compound	system	method	remark	result
amorphous Si52N56H16 (a model of Si-rich SiN:H at 13 at.% H concentration)	reaction Si-N + H2 → Si-H + H-N of one molecule with one Si-N bond, at one 1.79 Å bond picked as typical, with the attacked Si bonded to 1 H, 2 N and 1 Si, and the leaving N to 3 Si at angles of 108° and 115° to the bond	r²SCAN+rVV10	this method missed its lab check on reaction energies; the glass is a bond-switching model	Δ_rG at 25 °C and gas partial pressures of 1 bar each 1.66 eV; Δ_rG at 400 °C and gas partial pressures of 1 bar each 2.16 eV; Δ_rG at 900 °C and gas partial pressures of 1 bar each 2.84 eV
low-k organosilicate glass (SiCOH) with a 2:3 CH3:Si ratio (Si27C18O45H54 supercell)	reaction Si-O + H2S → Si-SH + H-O of one molecule with one Si-O bond, for one 1.63 Å Si–O bond chosen for its low-energy transition state, attacked Si coordinated by 4 O, leaving O by 2 Si, Si–O–Si angle 126°	r²SCAN+rVV10	this method missed its lab check on reaction energies; the glass is a bond-switching model	Δ_rG at 25 °C and gas partial pressures of 1 bar each 0.74 eV; Δ_rG at 400 °C and gas partial pressures of 1 bar each 1.31 eV; Δ_rG at 900 °C and gas partial pressures of 1 bar each 2.02 eV
a-SiCN:H with 39 at.% H (modeled as Si36N22C28H54)	reaction Si-C + NH3 → Si-NH2 + H-C of one molecule with one Si-C bond, attack on one representative Si center with 1 H, 1 N and 2 C neighbors, breaking its 1.85 Å bond to C with 1 H and 3 Si neighbors at 106°, 110° and 116° to that bond	r²SCAN+rVV10	this method missed its lab check on reaction energies; the glass is a bond-switching model	Δ_rG at 25 °C and gas partial pressures of 1 bar each 1.64 eV; Δ_rG at 400 °C and gas partial pressures of 1 bar each 2.25 eV; Δ_rG at 900 °C and gas partial pressures of 1 bar each 3.01 eV
hydrogenated silicon nitride glass (SiN:H, H atomic fraction 20%) represented by Si44N62H26	reaction Si-H + H2S → Si-SH + H2 of one molecule with one Si-H bond, one site selected as typical, initial bond length 1.47 Å, attacked Si linked to 1 H and 3 N, leaving-group H to 1 Si	r²SCAN+rVV10	this method missed its lab check on reaction energies; the glass is a bond-switching model	reaction Gibbs energy including by-product desorption to the gas phase at 25 °C and 1 bar of each gas -0.06 eV; reaction Gibbs energy including by-product desorption to the gas phase at 400 °C and 1 bar of each gas 0.06 eV; reaction Gibbs energy including by-product desorption to the gas phase at 900 °C and 1 bar of each gas 0.18 eV
amorphous SiO2 of low density	reaction Si-O + H2O → Si-OH + H-O of one molecule with one Si-O bond, at one 1.61 Å bond picked as typical, with the attacked Si bonded to 4 O, and the leaving O to 2 Si at an angle of 146° to the bond	r²SCAN+rVV10	this method missed its lab check on reaction energies; the glass is a bond-switching model	Δ_rG at 25 °C and gas partial pressures of 1 bar each 0.85 eV; Δ_rG at 400 °C and gas partial pressures of 1 bar each 1.42 eV; Δ_rG at 900 °C and gas partial pressures of 1 bar each 2.13 eV
phosphosilicate glass with one P to eight Si (modelled as Si32P4O74)	reaction P-O + HCl → P-Cl + H-O of one molecule with one P-O bond, at one 1.57 Å bond picked as typical, with the attacked P bonded to 4 O, and the leaving O to 1 P and 1 Si at an angle of 122° to the bond	r²SCAN+rVV10	this method missed its lab check on reaction energies; the glass is a bond-switching model; other bonds change too	Δ_rG at 25 °C and gas partial pressures of 1 bar each 1.63 eV; Δ_rG at 400 °C and gas partial pressures of 1 bar each 2.20 eV; Δ_rG at 900 °C and gas partial pressures of 1 bar each 2.93 eV
amorphous SiOC (9 at.% C, no H, modeled as Si42C10O64)	reaction Si-C + H2O → Si-OH + H-C of one molecule with one Si-C bond, at one 1.98 Å bond picked for a low product, with the attacked Si bonded to 3 O and 1 C, and the leaving C to 4 Si at angles of 108°, 108° and 120° to the bond	r²SCAN+rVV10	this method missed its lab check on reaction energies; the glass is a bond-switching model	Δ_rG at 25 °C and gas partial pressures of 1 bar each -1.51 eV; Δ_rG at 400 °C and gas partial pressures of 1 bar each -0.85 eV; Δ_rG at 900 °C and gas partial pressures of 1 bar each -0.01 eV
a-SiC:H with 42 at.% H (modeled as Si40C44H60)	reaction Si-C + HF → Si-F + H-C of one molecule with one Si-C bond, at one 1.91 Å bond picked for a low product, with the attacked Si bonded to 1 H and 3 C, and the leaving C to 1 H and 3 Si at angles of 101°, 103° and 131° to the bond	r²SCAN+rVV10	this method missed its lab check on reaction energies; the glass is a bond-switching model	Δ_rG at 25 °C and gas partial pressures of 1 bar each -1.61 eV; Δ_rG at 400 °C and gas partial pressures of 1 bar each -1.04 eV; Δ_rG at 900 °C and gas partial pressures of 1 bar each -0.28 eV